Simulation summary

crystal; space group; case; functional; remark; surface energy [J/m2]
Y3GeO7; C2221; (001) surface; r²SCAN; perhaps lowered by a distortion; 1.08
SrBi2Nb2O9; Cmc21, no. 36; (110) face; r2SCAN+rVV10; perhaps lowered by a distortion; 1.18
LaCuGe2; Cmcm, no. 63; (111) face; r²SCAN; -; 1.00
HfZr4O; C2/c, no. 15; (301) face; r²SCAN; -; 1.90
Y4TiN5; I4/mmm, no. 139; (001) face; r²SCAN; -; 0.99
LiNb2O5; P1; (-112) surface; r²SCAN; perhaps lowered by a distortion; 1.01
Cs2LiTbCl6; Fm-3m, no. 225; (111) face; r²SCAN; -; 0.19
Li2CdTiO4; I-42m, no. 121; (001) face; r²SCAN; may be polar; 2.08
LiSb2Te4; R-3m, no. 166; (0001) face; r2SCAN+rVV10; -; 0.17
AgInSiS4; I-4, no. 82; (301) face; r2SCAN+rVV10; -; 0.59
SrCd3O4; Imm2, no. 44; (100) face; r²SCAN; -; 0.72
BaSrCaWO6; Cm, no. 8; (31-1) face; r2SCAN+rVV10; -; 1.34
Pd2Ga; Pnma, no. 62; (112) face; r²SCAN; -; 1.51
K2ZnO2; Ibam, no. 72; (010) face; r²SCAN; -; 0.42
CaAuP; P63/mmc, no. 194; (11-24) face; GGA-PBEsol; -; 0.83
LuHgIn; P63mc; (20-23) surface; r²SCAN; -; 1.11
Ca2MgPd2; Immm; (011) surface; r²SCAN; -; 0.88
Zn4Te3S; P-43m; (110) surface; r²SCAN; -; 0.30
VSb3O7; P-1, no. 2; (112) face; r2SCAN+rVV10; perhaps lowered by a distortion; 0.48
MgCd2O3; P-3m1, no. 164; (01-12) face; r²SCAN; -; 0.79
Cu2GeTeS2; Imm2, no. 44; (010) face; r2SCAN+rVV10; -; 0.57
Mg2VN3; Cmc21, no. 36; (010) face; r²SCAN; -; 1.71
HoAu3Ga7; R-3c, no. 167; (11-20) face; r2SCAN+rVV10; -; 1.20
cubic Hf3N4; I-43d, no. 220; (100) face; r²SCAN; may be polar; 2.14